| Crystal | Symmetry | Functional | Result |
|---|---|---|---|
| monoclinic K3YPu2Te6 | No. 12 | r²SCAN+rVV10 | shortest Y–Te bond length 3.10 angstrom; shortest Pu–Te bond length 3.15 angstrom; shortest K–Te bond length 3.48 angstrom |
| rhombohedral GaPBr | No. 166 | r²SCAN+rVV10 | first-neighbor distance r(P–P) 2.20 angstrom; shortest Ga–Br bond length 2.27 angstrom |
| orthorhombic NaCdVO4 | No. 63 | r²SCAN shifted to the HSE06 gap | direct optical absorption onset E_onset at 1 μm⁻¹ 4.85 eV; calculated onset–gap separation (E_onset − E_gap) 0.15 eV; direct optical absorption onset E_onset at 10 μm⁻¹ 5.19 eV; absorption coefficient at 589 nm from direct transitions 0.00 per μm; ideal solar cell efficiency η (thickness L = 0.5 μm, direct absorption) 0.0 % |
| Zr4RuPd | P4/mmm | DFT (r2SCAN) | compression modulus 136 GPa |
| tetragonal La2FeRuSi2 | No. 115 | DFT (r2SCAN) | mean La Bader volume 25.7 Å³; mean Fe Bader volume 13.6 Å³; mean Ru Bader volume 18.9 Å³; mean Si Bader volume 20.6 Å³ |
| tetragonal YTi2Co3 | No. 123 | DFT (r2SCAN) | volume per atom 15.1 Å^3/atom |
| Ta3NbZn8 | P3m1 | DFT (r2SCAN) | number of 5d electrons per tantalum atom in filled states 4.6; band center ε_5d − EF of occupied Ta states -1.47 eV; number of 4d electrons per niobium atom in filled states 4.8; band center ε_4d − EF of occupied Nb states -1.43 eV; number of 3d electrons per zinc atom in filled states 9.9; band center ε_3d − EF of occupied Zn states -7.35 eV |
| orthorhombic Zr3Cu6Ga5 | No. 71 | DFT (r2SCAN) | σ_abs/V for a small spherical nanoparticle in water at λ = 400–700 nm 16 μm²/μm³; σ_abs/V for a small spherical nanoparticle in water at λ = 700–1350 nm 5.6 μm²/μm³ |
| orthorhombic SrNi2Fe(PO4)3 | No. 74 | r²SCAN+U | Ni quadrupolar coupling magnitude 1.94 MHz; highest pure quadrupole resonance frequency of nickel 0.972 MHz; Fe-site Vzz 7.45 ×10²¹ V/m²; iron electric field gradient (EFG) asymmetry parameter 0.53 |
| monoclinic K3NpF6 | No. 14 | hybrid DFT (HSE06) | calculated band gap Eg 2.64 eV |
| orthorhombic Ag2TeSe4 | No. 55 | r²SCAN+rVV10 | Ag-site Vzz 7.11 ×10²¹ V/m²; silver electric field gradient (EFG) asymmetry parameter 0.24; Te-site Vzz -26.6 ×10²¹ V/m²; tellurium electric field gradient (EFG) asymmetry parameter 0.12 |
| monoclinic Ca5PuS6 | No. 12 | DFT (r2SCAN) | N_3d(EF) of Ca in states/(eV·Ca atom) 0.20; N_6d(EF) of Pu in states/(eV·Pu atom) 0.31; N_5f(EF) of Pu in states/(eV·Pu atom) 3.11; N_3p(EF) of S in states/(eV·S atom) 0.023 |